DFT results

At the DFT (PBEsol) level, MoWO6 in P4cc shows a cell volume per atom of 13.5 Å³/atom.
According to PW91, Al3PAs2 in P3m1 has a calculated E_gap of 1.40 eV.
According to DFT (LDA), boron nitride in Fm-3m has a total-energy difference E − E_P63/mmc of 1649 meV per atom.
At the PET-OMat-S (machine-learned potential) level, GaInNSb in P3m1 (remark: without LO-TO splitting) shows a highest-frequency Γ mode without LO–TO splitting of 496 cm^-1.